Simulation summary

PW91 run on InGa2N3 in Cmc21, (100) facet, 9.9-Å-thick slab (remark: doubtful: it includes the strain energy of another functional's geometry) finished: surface energy = 1.86 J/m2
PBE+D4 run on In2TeSe in R3m finished: lowest optical phonon at the zone centre (negative if imaginary) = 35.56 cm⁻¹
r2SCAN run on Ni2Al5 in P63/mmc finished: lattice constant a = 7.772 Å, lattice constant c = 7.403 Å
PBE run on C40 TaGe2, (0001) facet, 4.5-Å-thick slab finished: work function = 4.22 eV
PBEsol run on Cd3SSe2 in P-3m1, (10-10) facet, 10.2-Å-thick slab finished: mean distance to the nearest neighbour = 2.563 Å, distance between the film's outermost nuclei = 9.411 Å, shortest distance between two atoms = 2.470 Å
RPBE run on CoAuSe4 in P21/c, (010) facet, 6.0-Å-thick slab finished: work function = 4.88 eV
PBEsol run on BaSrMgTeO6 in F-43m, neutral Mg_i, 40 atoms/cell finished: calculated widest gap near the Fermi level = 1.288 eV, calculated gap between filled and empty levels = 1.165 eV
PBEsol run on GaSc2N3 in P-3m1, (10-10) facet, 10.9-Å-thick slab finished: electron affinity = 3.33 eV
LDA run on TiMoC in P3m1 finished: density of states within about 0.2 eV of the Fermi level = 0.678 states/eV per atom, mean Fermi velocity = 2.017 10⁵ m/s
PET-OMAD-S (machine-learned potential) run on Ge3As4 in P-43m finished: formation energy = 0.01 eV/atom
PBE run on Li4Sr3PbN4 in I-42m finished: density = 4.251 g/cm³, mean distance to the nearest neighbour = 2.183 Å, lattice constant a = 5.525 Å, lattice constant c = 14.18 Å, mean distance from Sr to its 4 nearest neighbours = 2.620 Å, mean distance from Pb to its 4 nearest neighbours = 2.691 Å
r2SCAN run on In2Ga9GeAs12 in P3m1, mid pair finished: lattice constant a = 8.145 Å, lattice constant c = 20.00 Å, shortest distance between the two Ge atoms = 5.740 Å